{"compound": "monoclinic W2AgYO8", "space_group": "C2/m", "system": "neutral vacancy on the O sublattice (VO) (site 4 of 5), 24-atom host supercell", "method": "RS-DDH", "remark": "doubtful", "calculated largest E_g near the Fermi energy [eV]": 2.241}
{"compound": "wolframite-type WZnO4", "system": "Se at the O position (SeO) (2-fold site), 1 out of 16", "method": "CAM-B3LYP", "remark": "doubtful: it relaxed to a cell whose proportions differ from the given one's by over 8%", "calculated largest E_g near the Fermi energy [eV]": 6.560, "calculated occupied-unoccupied gap [eV]": 6.560}